First-principles data

Task: estimate the PBEsol result for Al2CuNi [P4/mmm].
Answer: magnetic moment 0.00 Bohr magnetons per atom

Q: What does r2SCAN+U give for BaCu2K2O3 [Amm2]?
A: The ρ is 4.17 g/cm3 and the E_compound − E_competing phases is 14 meV/atom.